Simulation summary

La-Ag-Al compound LaAg2Al2 (space group I4/mmm, no. 139) by HSE06 (remark: doubtful: it includes the strain energy of another functional's geometry) => E_form -0.39 eV atom⁻¹
NiAs-type magnesium selenide by r2SCAN => E_form -1.45 eV atom⁻¹ [measured: MgSe (phase not stated): formation enthalpy -65.2 kcal/mol (298 K)]
Sn4GeSe10 (space group C2/m, no. 12) by LDA => E_form -0.28 eV atom⁻¹
strontium magnesium platinum silicide SrMgPt2Si2 (space group P-3m1, no. 164) by PET-OMAD-S (machine-learned potential) => E_form -0.86 eV atom⁻¹
Cu-Au-Li compound Cu3AuLi16 (space group I4/m, no. 87) by MACE-MPA-0 (machine-learned potential) => E_form -0.08 eV atom⁻¹
TaSn2S4Se2 (space group C2/m, no. 12) by rVV10 => E_form -0.59 eV atom⁻¹
titanium zinc antimonide Ti8ZnSb2 (space group C2/m, no. 12) by LDA (remark: doubtful: it includes the strain energy of another functional's geometry) => E_form -0.27 eV atom⁻¹
Ag2Zn2InGaS6 (space group P1, no. 1) by PET-OMAD-S (machine-learned potential) => E_form -0.57 eV atom⁻¹